(Zn + Sb)-doped rutile TiO₂ (12-f.u. cell, Ti sites substituted with 4 Zn and 8 Sb), most stable of the configurations tested, unstressed P42/mnm structure | r2SCAN+rVV10 (remark: not checked against measurements) | average Sb bond length 1.990 Å | minimum Sb bond distance d_min 1.982 Å | Sb effective coordination number 6 | greatest distance of any Sb atom from its ideal site 0.01 Å | average Zn bond length 2.068 Å | minimum Zn bond distance d_min 2.051 Å